DFT results

| Formula | Space group | Method | Mean atomic volume [Å3/atom] |
|---|---|---|---|
| La2PtO5 | P21/c | r2SCAN meta-GGA | 13.5 |
| NiSiB2O6 | C2/c, No. 15 | r2SCAN+U | 7.9 |